With RPBE on r²SCAN+rVV10 geometries, we obtain for the Ag(001)/P4mm-PbTiO3(001)/Ag(001) junction in short circuit (N = 16 cation planes, terminations TiO2 (bottom) and PbO (top), Ag electrodes, fcc, in-plane lattice set by the film, sharp interfaces, single domain, P toward the top interface) (remark: not checked against measurements; the electrode is strained by up to 5.0%; sensitive to the k-mesh; a band edge is near the Fermi level in r2SCAN+rVV10, so carriers may spill into the film) an E⊥ in the film (normal to the film plane, negative if opposing P) of -2.9 MV/cm.
Calculations on an O atom (bonded to 3 In at 2.05 to 2.16 Å) in non-crystalline In-Zn oxide of metal composition In:Zn = 2:1 (no defects, quench #8) with LAK on r²SCAN geometries (remark: such values missed their lab check; a learned potential made the glass) yield an oxygen-17 quadrupolar coupling C_Q of 5.49 MHz.
Calculations on a C atom (in C4H13HfN2O; bonded to 3 H and N; one of 4 alike) of the adsorbed product of the step O-Hf(NMe2)3* + H2O → O-Hf(NMe2)2(OH)* + HNMe2 (earlier: Hf(NMe2)4 binds at O-H and loses NMe2 as HNMe2) on amorphous InGaZnO4 with 6.9 OH per nm² (coverage 0.86 per nm²) with PBEsol ΔSCF on r²SCAN+rVV10 geometries (remark: its lab check passed, but had no case like this; one small patch, and a learned potential made the glass; the surface is metastable, as it has a lower form; the product may have lower forms) yield a C 1s BE (vs. E_vac of the adsorbate-free surface, one-point calibration to experiment) of 290.50 eV.
Calculations on an O vacancy with added F near the interface of SiO2 on Si(001) (model 3) (0.4 Å into the amorphous SiO2 from interface 1) with HISS (remark: one site in one model; not checked against measurements) yield a binding energy with respect to atomic F (positive = exothermic binding), q = +1 → +1 of 7.65 eV and a F binding energy with respect to the isolated atom, Fermi energy at the valence-band edge of Si (positive if binding is favourable) of 5.29 eV.